DFT results

Calculations on the (001) facet of galena (lead sulfide) (9.0 Å film) with r2SCAN (remark: doubtful: it includes the strain energy of another functional's geometry) yield a surface energy of 0.32 J m-2.
With PBE, we obtain for a Cuᵢ⁰ center in tetragonal copper (Cu) (space group I4/mmm) (under -0.8% of biaxial strain in the (001) plane, 27-atom cell) (remark: doubtful) a mean density of states in a window of roughly ±0.4 eV centred on EF of 0.272 states/eV per atom.
Calculations on Si substituting for As in ThCr2Si2-type BaRu2As2 (space group I4/mmm) (1 in 10) with PBEsol yield a mean density of states in a window of roughly ±0.4 eV centred on EF of 0.404 states/eV per atom.
With HSE06@PBE, we obtain for 4H-silicon carbide (101̄0) (10.7 Å film, hydrogen-capped) a VBM depth below vacuum of 5.61 eV.